Computed values

formula & case & theory & remark & harmonic wavenumber [cm-1] \\
\hline
silicon (001) (clean, 2x1 reconstruction) & band of the Ge-H stretch of GeH bonded to three Si (one mode per cell) at the reacting site after the step SiH3CH3(g) → SiH2CH3* + H* (at neighbouring atoms of two dimers in one row (bare Ge and bare Ge)), 2.4 nm² cell & rev-vdW-DF2 & the product may have lower forms & 1955 \\
alpha-quartz O2Si & C on the O site paired with S on the O site, charge +1, C1 symmetry, local vibrational mode: the only one, in a phonon gap & HSE06 at r2SCAN's lattice & its lab check passed, but had no case like this & 972 \\